HSE06 on r2SCAN geometries run on amorphous phase of InGaZnO4 (270 K/ps quench), Ga atom (bonded to 4 O at 1.82 to 1.87 Å), no defects, quench #2 (remark: such values missed their lab check; a learned potential made the glass) finished: NQCC C_Q for Ga-71 = 9.8 MHz